Calculations on a sheet of Sn<sub>2</sub>ZnO<sub>3</sub> (Pmmn, #59) (1L) with rVV10 yield a cleaving energy of 0.31 J/m².
Calculations on Ag<sub>3</sub>Al (100) (C2/m, #12) (slab thickness = 8.0 Å) with LDA yield a workfunction of 4.62 eV.
Calculations on V<sub>2</sub>AlN (11-20) (R-3m, #166) (slab thickness = 8.6 Å) with PBEsol yield an E<sub>surf</sub> of 2.41 J/m².
Calculations on a (100) film of Ca<sub>2</sub>CuFeO<sub>3</sub>S (thickness ≈ 8 Å, Mn substituted for the outermost Fe) with r²SCAN yield a conduction band minimum below the vacuum level of 3.64 eV.